{"compound": "MnCo2S4", "space_group": "Imma", "method": "r2SCAN", "calculated band gap [eV]": 0.0}